Computed values

formula & symmetry & method & remark & result \\
\hline
Fe4CoAl5 & P4/mmm & r2SCAN & - & density 5.55 g/cm³; energy above competing phases 17 meV/atom; cohesive energy 4.42 eV/atom; states at Fermi level 0.26 per eV per atom \\
Ba2SrTeO6 & R-3 & r2SCAN & - & lattice thermal conductivity along a at 300 K by the Boltzmann equation in r2SCAN 0.86 W/(m K); lattice thermal conductivity along b at 300 K by the Boltzmann equation in r2SCAN 0.86 W/(m K); lattice thermal conductivity along c at 300 K by the Boltzmann equation in r2SCAN 0.89 W/(m K); free path beyond which half of the heat is carried at 300 K by the Boltzmann equation in r2SCAN 1.4 nm; mean lattice thermal conductivity with one isotope of each element at 300 K by the Boltzmann equation in r2SCAN 0.87 W/(m K); share of the heat-carrying phonons' scattering that is by four-phonon collisions at 300 K by the Boltzmann equation in r2SCAN 33.7 % \\
HgZnSi2P4 & I-4 & r2SCAN & - & volume 20.0 Å³ per atom \\
InAlN2 & Pna21 & r2SCANh & without LO-TO splitting & top optical phonon 746 cm⁻¹ \\